Calculated properties

Crystal  Space group  Functional  ΔEf [eV atom⁻¹]
HoMnO₄  I4₁/amd  r²SCAN+rVV10  -2.70
SrZnZr₇O₁₆  P1  r²SCAN0  -3.55
LaRu₄Ge₆  I4̄2m  r²SCAN  -0.44
AgNb3O8  P21/c  r²SCAN  -2.56
CaPdF4  I4/mcm  r²SCAN  -2.77
CaLa₁₂Ni₆  Im3̄  r²SCAN  -0.18
Zr₁₂AgAl₃  P4/mmm  r²SCAN  -0.23
Li₄Ag₄Au  I4/mmm  r²SCAN  -0.24
HfTiN₂  P4/mmm  r²SCAN+rVV10  -1.97
MgCd₄Te₅  P3m1  r²SCAN+rVV10  -0.62
Cd5TeS4  I-4m2  r²SCAN  -0.74
RbBiO₂  C2/c  HSE06+D3  -1.39
Cs₃IO₅  Cmcm  r²SCAN  -1.25
Ag₄Cd₃Sn  Pmma  r²SCAN  -0.01
CaLaCu₄  Imm2  r²SCAN  -0.14
Mo₄N₃  Imm2  r²SCAN  -0.47
ScCr₆Ge₆  Amm2  r²SCAN  -0.17
Ag₂Zn₂W₂O₉  P3̄c1  HSE  -1.55
RuPt₃  P4/nmm  r²SCAN  -0.02
GaGe  F-43m  r²SCAN  0.18
maxwellite-type NaFe(SO₄)F  -  r²SCAN+U  -2.01
Zn₂Al₂S₅  P2₁  HSE  -1.11
ZnIn₂SnO₆  Ibca  HSE  -1.60
InSiTe3  R-3  HSE06+D3  -0.28
MgHfB₄  P6/mmm  r²SCAN  -0.60
Mn₂Pd₅In  P4/mmm  r²SCAN  -0.53
YCoB4  Pbam  r²SCAN  -0.60
ZnAlAsS  R3m  r²SCAN  -0.80
TbHf₄N₆  Cmcm  r²SCAN  -1.97
Ag₄CuBr₅  R3m  r²SCAN+rVV10  -0.34
MgAgSb  I-4c2  r²SCAN  -0.26
SrAs₂S₄  P1  r²SCAN  -0.79